## LiAl2B4N (R-3m)
r²SCAN results
bulk modulus B0: 156 GPa

## α-antimony(III) oxide
r2SCAN+rVV10 results
total magnetic moment per atom: 0.0 Bohr magnetons per atom

## Cu2B2TeSe3 (P2_1)
HSE06 results
remark: without LO-TO splitting
highest-frequency Γ mode without LO–TO splitting: 637 1/cm

## orthorhombic copper germanate (Pmma)
r2SCAN+U+rVV10 results
total magnetic moment per atom: 0.0 Bohr magnetons per atom

## InBe2LiTe4 (I-42m)
HSE06 results
total magnetic moment per atom: 0.0 Bohr magnetons per atom

## V4Nb2Si5 (Ibam)
r²SCAN results
cell volume per atom: 14 Å³/atom

## Cd6Pt6Rb (Immm)
r²SCAN results
density ρ: 12.79 g/cm3
energy relative to competing phases: 23 meV/atom
cohesive energy Ec: 3.52 eV/atom
D(EF): 0.39 per eV per atom

## SrTiB2O6 (R-3)
HSE06, on the structure from r2SCAN results
ε∞ (HSE06): 3.47